Computed values

Within r2SCAN+U, Li<sub>4</sub>AlCr<sub>3</sub>O<sub>8</sub> in No. 2 is found to have a hole mass (at 5° from a) of 3.4 m_e and a hole mass (at 12° from the normal to the ac plane) of 41 m_e.
Within r²SCAN, CsCuZrS<sub>3</sub> in No. 63 is found to have a hole mass (along a) of 0.33 m_e, a hole mass (along c) of 0.83 m_e and a hole mass (along b) of 29 m_e.
Within r2SCAN+rVV10, MoTeS in No. 160 is found to have a hole mass (in the ab plane) of 0.81 m_e and a hole mass (along c) of 1.6 m_e.
Mn<sub>3</sub>V<sub>2</sub>Si<sub>3</sub>O<sub>12</sub> in No. 2 was studied in r2SCAN+U, where its hole mass (at 20° from [111]) equals 4.7 m_e, its hole mass (at 2° from c) equals 5.6 m_e and its hole mass (at 3° from [1−10]) equals 11 m_e.
Within r2SCAN+U, LiPdCrO<sub>4</sub> in No. 74 is found to have a hole mass (along a) of 1.9 m_e and a hole mass (along b) of 4.3 m_e.
Within r2SCAN+U, Ba<sub>2</sub>LaFe<sub>3</sub>O<sub>9</sub> in No. 164 is found to have a hole mass (in the ab plane) of 2.3 m_e and a hole mass (along c) of 3.2 m_e.
Cd<sub>2</sub>BiI in No. 122 was studied in r2SCAN+rVV10, where its hole mass (in the ab plane) equals 1.3 m_e and its hole mass (along c) equals 1.2 m_e.
CuF in I41/amd was studied in r²SCAN, where its hole mass (in the ab plane) equals 8.7 m_e and its hole mass (along c) equals 1.8 m_e.
Within r²SCAN, Ti(TeO<sub>3</sub>)<sub>2</sub> in No. 14 is found to have a hole mass (at 21° from c) of 2.2 m_e, a hole mass (along b) of 2.4 m_e and a hole mass (at 21° from the normal to the bc plane) of 3.7 m_e.
Within r2SCAN+rVV10, TlNpSn2Cl8 in P-1 is found to have a hole mass (at 22° from [1−10]) of 23 m_e and a hole mass (at 16° from c) of 36 m_e.
Within r2SCAN+rVV10, CsPuSnSe<sub>3</sub> in No. 11 is found to have a hole mass (along b) of 0.40 m_e, a hole mass (at 11° from a) of 16 m_e and a hole mass (at 11° from the normal to the ab plane) of 46 m_e.
NaAt·2H2O in P-1 was studied in r2SCAN+rVV10, where its hole mass (along [101]) equals 1.4 m_e, its hole mass (at 22° from [011]) equals 17 m_e and its hole mass (at 26° from [10−1]) equals 48 m_e.
Within r2SCAN+U+rVV10, triclinic CsBaCo2Br8 (cesium barium cobalt bromide) in P-1, no. 2 is found to have a hole mass (at 5° from [101]) of 3.6 m_e, a hole mass (at 27° from [11−1]) of 5.8 m_e and a hole mass (at 3° from the normal to the ac plane) of 34 m_e.
CrSbSe in No. 14 was studied in r²SCAN, where its hole mass (along [101]) equals 0.19 m_e, its hole mass (along [10−1]) equals 0.54 m_e and its hole mass (along b) equals 0.96 m_e.
Na<sub>2</sub>Mg(CO<sub>3</sub>)<sub>2</sub> in No. 148 was studied in r²SCAN, where its hole mass (in the ab plane) equals 19 m_e.
Ca<sub>2</sub>Ga<sub>2</sub>Se<sub>2</sub>S<sub>3</sub> in No. 164 was studied in r2SCAN+rVV10, where its hole mass (in the ab plane) equals 0.94 m_e.